{"compound": "F2NiS2", "space_group": "No. 12", "method": "hybrid DFT (HSE06)", "net spin moment [Bohr magnetons per atom]": 0.37}
{"compound": "Mo2Co3", "space_group": "R-3m", "system": "on the lattice of Fe2Co3", "method": "DFT (PBEsol)", "net spin moment [Bohr magnetons per atom]": 0.30}
{"compound": "V6AlSn", "space_group": "Pm-3", "method": "DFT (LDA)", "net spin moment [Bohr magnetons per atom]": 0.00}
{"compound": "C8H32B6CrO2", "space_group": "No. 14", "method": "rVV10", "remark": "not the ground state; doubtful: a reported test of magnetic order or of stability may not show what is said of it", "net spin moment [Bohr magnetons per atom]": 0.04}
{"compound": "LaCrCl2F4", "space_group": "I4/mmm", "system": "-1% biaxial strain in the (001) plane", "method": "r2SCAN+rVV10", "net spin moment [Bohr magnetons per atom]": 0.38}
{"compound": "Co4MnTi", "space_group": "No. 216", "system": "+3% biaxial strain parallel to (001)", "method": "DFT (r2SCAN)", "remark": "doubtful", "net spin moment [Bohr magnetons per atom]": 1.55}
{"compound": "Lu2MnIr4As3", "space_group": "P-4m2", "method": "MGGAC", "remark": "not the ground state", "net spin moment [Bohr magnetons per atom]": 0.34}
{"compound": "AlCoRu", "space_group": "No. 156", "system": "lattice parameters set to CoAgAl values", "method": "DFT (PBEsol)", "net spin moment [Bohr magnetons per atom]": 0.54}